Simulation summary

* methylated amorphous SiO2 (a model of SiOCH), with 2.8 Si-CH3 and 1.4 OH per nm², reaction C-H* + RuO4 → C-(RuO4·H)* at a full inhibitor layer of (dimethylamino)dimethyl(octyl)silane (bound by SiMe2(nOct)(NMe2) + H* → SiC10H23* + C2H7N; 0.7 per nm²), 1.45 nm² cell, gas at 10 Pa: transition-state theory on optB88-vdW//r2SCAN+rVV10 (remark: not checked against measurements; an unconfirmed saddle; one patch of a glass that a learned potential made; the product can fall back, so it assumes a further step that takes 1 s; the slab may have a lower form; with estimated vibrations) lg(r_net / s⁻¹) per site, competing pathways excluded, T = 150 °C -7.6, lg(r_net / s⁻¹) per site, competing pathways excluded, T = 250 °C -6.5, lg(r_net / s⁻¹) per site, competing pathways excluded, T = 350 °C -7.3
* clean (0001) surface of ruthenium, reaction MoO2Cl2 → MoOCl2* + O* at a full inhibitor layer of ethanol (bound by EtOH → C2H5O* + ½ H2; 5.7 per nm²), less one molecule per cell,, 1.57 nm² cell, gas at 10 Pa: transition-state theory on optB88-vdW//r2SCAN+rVV10 (remark: not checked against measurements; from a constrained structure, not a true saddle; its electronic state is in doubt; the adsorbed precursor is ionized, so this holds only at about one per cell; the inhibitors move aside, over an unknown barrier; the rate leaves out the wait in a deeper state, so may be far too fast; the top may be a constrained point on the way into the layer; with estimated vibrations) lg(r_net / s⁻¹) per site, competing pathways excluded, T = 250 °C 4.2, lg(r_net / s⁻¹) per site, competing pathways excluded, T = 400 °C 3.7, lg(r_net / s⁻¹) per site, competing pathways excluded, T = 550 °C 0.9